Computed values

[DFT (r2SCAN)] CoNi₇Si₈ in P-1, (-111) surface plane, no spin: γ_surf = 1.89 J/m²
[DFT (r2SCAN)] V5Mn2Ru in P4/mmm, (211) surface: γ_surf = 2.85 J/m²
[r2SCAN+rVV10] NaPt₃In₅Ga in P-3m1, (0001) surface plane: γ_surf = 0.24 J/m²
[DFT (r2SCAN)] Li₂HfAl in F-43m, (111) surface plane (remark: perhaps lowered by a distortion): γ_surf = 1.03 J/m²
[DFT (r2SCAN)] K₃BiPa₂O₉ in Cmmm, (001) surface plane (remark: may be polar): γ_surf = 0.98 J/m²
[DFT (r2SCAN)] MnN in F-43m, (331) surface plane: γ_surf = 1.32 J/m²
[DFT (r2SCAN)] Co₂Ni in Immm, (031) surface plane: γ_surf = 2.23 J/m²
[r2SCAN+rVV10] MnTh₂N₃ in Immm, (105) surface plane: γ_surf = 1.72 J/m²
[r2SCAN+rVV10] ZnIn10Al8SiP20 in P1, (110) surface (remark: may be polar): γ_surf = 1.24 J/m²
[DFT (r2SCAN)] Cu₂₄Al₇Sn in Pm-3m, (211) surface plane: γ_surf = 1.57 J/m²
[DFT (r2SCAN)] YCo₃B₂ in P6/mmm, (10-12) surface plane: γ_surf = 2.50 J/m²
[DFT (r2SCAN)] ScTi₅N₄ in Pmmm, (010) surface plane: γ_surf = 2.18 J/m²
[DFT (r2SCAN)] Ta₃Au in R-3m, (21-31) surface plane: γ_surf = 2.43 J/m²
[r2SCAN+rVV10] AlAs, (110) surface plane: γ_surf = 0.99 J/m²
[r2SCAN+rVV10] CsAu3Ga4 in P4/mmm, (001) surface: γ_surf = 0.41 J/m²
[r2SCAN+rVV10] GaS in R-3m, (0001) surface plane: γ_surf = 0.13 J/m²
[DFT (r2SCAN)] LiBe₂BO₄ in I-42m, (110) surface plane: γ_surf = 1.25 J/m²
[r2SCAN+rVV10] Tl2ThTe3 in P63/mcm, (0001) surface: γ_surf = 0.29 J/m²
[DFT (r2SCAN)] La3AlN in P63/mmc, (11-20) surface: γ_surf = 1.02 J/m²
[DFT (r2SCAN)] Zr₄Mn₃Fe₃CoRu in P3m1, (01-12) surface plane: γ_surf = 2.28 J/m²
[DFT (r2SCAN)] Ba₂Si₂Te in Fd-3m, (311) surface plane: γ_surf = 0.23 J/m²
[r2SCAN+rVV10] CsAlSi in P4/nmm, (001) surface plane: γ_surf = 0.14 J/m²
[DFT (r2SCAN)] Nb12InSnSi4C6 in P-6, (21-30) surface: γ_surf = 2.08 J/m²
[DFT (r2SCAN)] Sc₃Ni₇B₂ in Cmmm, (010) surface plane, no spin: γ_surf = 1.85 J/m²
[r2SCAN+rVV10] Li₂Ca₆Mg₃ZrS₁₂ in C2, (131) surface plane: γ_surf = 0.60 J/m²
[DFT (r2SCAN)] Ti₆Hg₇N₃ in R-3m, (0001) surface plane: γ_surf = 0.28 J/m²
[DFT (r2SCAN)] Pt3Zn in R-3m, (0001) surface: γ_surf = 1.29 J/m²
[DFT (r2SCAN)] Co₂OsGe₄Te₂ in P2₁/c, (011) surface plane, no spin: γ_surf = 1.03 J/m²
[DFT (r2SCAN)] Ta2Zn2N in P-3m1, (0001) surface: γ_surf = 1.37 J/m²
[DFT (r2SCAN)] MgMoO₃ in P-1, (111) surface plane: γ_surf = 1.31 J/m²
[r2SCAN+rVV10] RbScAl4CSe6 in F-43m, (331) surface (remark: perhaps lowered by a distortion): γ_surf = 0.99 J/m²
[DFT (r2SCAN)] ZrZnPb in P6₃/mmc, (11-20) surface plane: γ_surf = 0.56 J/m²